DFT results

[SevenNet-0+D3(BJ) (machine-learned potential)] Ba2ScAsO6 (Fm-3m), S substituting for O, 1 in 24: substitution energy E_sub = 3.61 eV
[PET-OMat-S (machine-learned potential)] Br7CsLuY (Amm2, No. 38): B_0 = 26 GPa
[PBEsol+DMFT] NiPt14V (P4/mmm, No. 123), neutral Pt vacancy (site 2 of 5), 32-site supercell: largest paramagnetic-state d-shell local moment at long times = 0.545 μ_B, maximum instantaneous local moment of a d shell = 1.948 μ_B
[GGA-PBEsol] Al3Pt2 (P-3m1, No. 164), Ga on the Al site (6-fold site), on 1 of 27 sublattice sites: substitution energy E_sub = 0.60 eV
[GGA-PBEsol] CoF6Os (R-3, No. 148), Au on the Co site, on 1 of 4 sublattice sites: largest on-site spin moment = 2.551 μ_B
[TM] Cl7Mo2O2Tl (P-1, No. 2): largest on-site spin moment = 0.817 μ_B
[SCAN+rVV10] calcium titanium trioxide (Imma, No. 74), neutral O vacancy (3-fold site), 40-site supercell (remark: doubtful: the moment doesn't fit the electron count, so bands are partly filled on this k-mesh): total spin moment m_s of the cell = 1.556 μ_B, largest on-site spin moment = 0.154 μ_B
[HSE06 hybrid DFT] HfMgNiZn (F-43m, No. 216), In on the Mg site, on 1 of 8 sublattice sites: substitution energy E_sub = -0.48 eV
[GGA-PBEsol] Fe5Ga2Si (I4/mmm, No. 139), Hg on the Ga site, x_Hg = 12.5%: unit-cell parameter a = 3.941 Å, unit-cell parameter c = 11.48 Å, mean distance between the dopant and its 14 nearest neighbours = 2.688 Å, relative variation of the volume per atom = 2.054 %
[r2SCAN meta-GGA] IrNiScTi(110) slab (F-43m, No. 216), 10.9 Å thick layer: work function = 3.86 eV
[SevenNet-0 (machine-learned potential)] P2PdW (P6_3/mmc, No. 194), As on the P site, on 1 of 16 sublattice sites: substitution energy E_sub = 0.37 eV
[HSE06 hybrid DFT] Co2MnTa (Fm-3m, No. 225): V/N = 13.6 Å³/atom
[r2SCAN meta-GGA] C4NbTa4Ti3 (P3m1, No. 156), neutral native Ta interstitial, 48-site supercell: largest displacement of a host atom = 0.248 Å
[GGA-PBEsol] CuGe2IrLa (I-4m2, No. 119): density of electronic states g(E) within roughly 0.4 eV on either side of the Fermi level = 0.640 states/eV per atom
[HSE06 hybrid DFT] Ta2Pd (P4/nmm), (001) surface, 9.3 Å film: density of electronic states g(E) within roughly 0.2 eV on either side of the Fermi level = 0.770 states/eV per atom
[SevenNet-l3i5 (machine-learned potential)] CuTa5 (C2/m, No. 12) (remark: doubtful: it relaxed to a cell whose proportions differ from the given one's by over 8%): B_0 = 193 GPa
[r2SCAN meta-GGA] Sc2Ni6Si (P-3m1), (0001) surface, 10.6 Å film: γ_surf = 1.73 J m-2
[HSE06 hybrid DFT] AlGa3InSb5(010) slab (Cm, No. 8), 8.8 Å thick layer: IP = 4.99 eV
[PBEsol+DMFT] AgFNiO4S (P-1, No. 2), neutral F vacancy, 32-site supercell: largest paramagnetic-state d-shell local moment at long times = 1.909 μ_B, maximum instantaneous local moment of a d shell = 1.934 μ_B
[GGA-PBEsol] C2CoPu(010) slab (Amm2, No. 38), 11.2 Å thick layer (remark: doubtful): γ_surf = 2.55 J m-2
[GGA-PBEsol] GeNbSc, slab cut parallel to the (001) plane, ≈7-Å-thick layer with the outermost Sc substituted by La, indices in the ordered crystal's lattice basis: work function = 2.71 eV
[GGA-PBEsol] AuPSr(11-20) slab (P-6m2, No. 187), 10.6 Å thick layer: density of electronic states g(E) within roughly 0.2 eV on either side of the Fermi level = 0.145 states/eV per atom
[TASK] Sc2SbTe (R-3m), (11-20) surface, 6.2 Å film: work function = 3.19 eV
[GGA-PBEsol] In6Mg5Sr, slab cut parallel to the (010) plane, approximately 7 Å in thickness, {110}-oriented in the parent tetragonal frame, gallium in place of the outermost indium: average nearest-neighbour interatomic distance = 3.041 Å, z_max − z_min of the atomic positions = 4.745 Å, distance from a substituted site to the nearest host atom in the film = 2.877 Å
[GGA-PBEsol] Al4As3Sb (Cm): B_0 = 66 GPa
[r2SCAN meta-GGA] hexagonal cesium trichlorovanadate(II), (11-20) surface plane, 7.2 Å thick layer (remark: not the ground state): largest on-site spin moment = 2.590 μ_B
[PBEsol+SOC] AsSbSe2U2(010) slab (P2_1/m, No. 11), 8.0 Å thick layer (remark: doubtful: differences from other cells or methods may come from unequal k-meshes, smearings or other settings): γ_surf = 1.04 J m-2
[GGA-PBEsol] SiSn (Pnnm, No. 58): formation energy from the elements = 0.11 eV atom⁻¹
[PBEsol+D3(BJ)] S2SeZn3 (P31m, No. 157), Sb on the Zn site (next to 4 S), x_Sb = 16.7%: theoretical E_LUMO − E_HOMO = 0.000 eV
[HISS] BaCrO4Sr(010) slab (P2_1/m, No. 11), 14.4 Å thick layer: net spin moment = 0.29 μB per atom
[r2SCAN meta-GGA] Ag2SiTe3 (Cm, No. 8), Au on the Ag site, on 1 of 12 sublattice sites: theoretical largest E_g near the Fermi energy = 0.711 eV, theoretical E_LUMO − E_HOMO = 0.711 eV
[TM] AlB2-type BaGa2(11-20) slab, 8.7 Å thick layer (remark: doubtful): density of electronic states g(E) within roughly 0.2 eV on either side of the Fermi level = 0.651 states/eV per atom